At the a learned potential, quasi-harmonic to first order, on a structure that the potential relaxed and DFT didn't level, La5Ni2Ru3 (I213) shows a thermal expansion along c at 300 K by a learned potential of 9.7 10⁻⁶/K.